{"formula": "amorphous SiO2 with 4.1 OH per nm²", "case": "C atom (in a molecule with no bond to the surface; bonded to 3 H and N; one of 4 alike) of intact adsorbed SiMe2(NMe2)2, coverage 0.69 per nm²", "xc": "HSE06 ΔSCF on r2SCAN+rVV10 geometries", "remark": "not checked against measurements; one small patch, and a learned potential made the glass; the surface is metastable, as it has a lower form", "C 1s BE shift referenced to C attached to 3 H and one N in BDMADMS vapor [eV]": 0.40}
{"formula": "Si₀.₅Ge₀.₅(100)-(2×1) with the dangling bond of every dimer atom saturated by one Cl", "case": "C atom (in C2H5; bonded to 2 H and C, and to Si of the surface) of reacted AlEt3 (split into C4H10AlCl (with Cl from the slab, with no bond to the surface) and C2H5 (on Si)), coverage 0.82 per nm²", "xc": "PBEsol ΔSCF on r2SCAN+rVV10 geometries", "remark": "not checked against measurements; one random arrangement of the alloy; other products may be lower", "C 1s binding energy shift relative to C bonded to 2 H, C and Al in gas-phase triethylaluminum [eV]": -0.18}
{"formula": "bare Si(111), with adatoms and rest atoms (2×2)", "case": "C atom (bonded to 2 C and O) of intact adsorbed acetylacetone (enol), coverage 0.65 per nm²", "xc": "PBEsol ΔSCF on r2SCAN+rVV10 geometries", "remark": "not checked against measurements; the real surface's full reconstruction is left out; at best metastable, as a reacted form is lower; less sure, as electrons probably drifted into a level that the hole pulls down", "EB(C 1s) − EB(C 1s of Hacac gas, site bonded to O and 2 C with heavy atoms at 1.31, 1.38 and 1.49 Å) [eV]": -2.12}
{"formula": "bare rutile TiO2(110)", "case": "C atom (in C2H5; bonded to 2 H and C, and to Ti of the surface) of the adsorbed product of the step ZnEt2 → ZnEt* + Et*, coverage 0.87 per nm²", "xc": "HSE06 ΔSCF on r2SCAN+rVV10 geometries", "remark": "not checked against measurements; the product may have lower forms", "ΔBE(C 1s) relative to the C bonded to 3 H and C in gaseous diethylzinc [eV]": -1.53}